{"compound": "Ru(0001) surface reaction step Zn(C2H5)2Cl(s) + RuCl3(s) → Ru(C2H5)Cl3(s) + Zn(C2H5)Cl(s), with (s) denoting an adsorbed surface species", "method": "harmonic transition-state theory on r²SCAN+rVV10//rev-vdW-DF2", "remark": "the same calculation in rev-vdW-DF2 missed its lab check on barriers; only an estimate, as no saddle converged; a reactant or product has no intact minimum", "log10 of the forward rate constant in s⁻¹ (200 °C, per site at unit coverages)": 10.9, "log10 of the forward rate constant in s⁻¹ (300 °C, per site at unit coverages)": 11.1, "log10 of the forward rate constant in s⁻¹ (400 °C, per site at unit coverages)": 11.3}
{"compound": "the reaction MoOBr2* → MoOBr* + Br* on Mo(110)", "method": "harmonic transition-state theory on RPBE//rev-vdW-DF2", "log10 of the forward rate constant in s⁻¹ (200 °C)": 11.3, "log10 of the forward rate constant in s⁻¹ (300 °C)": 11.4, "log10 of the forward rate constant in s⁻¹ (400 °C)": 11.5, "log10 of the backward rate constant in s⁻¹ (300 °C, per site at unit coverages)": 4.3}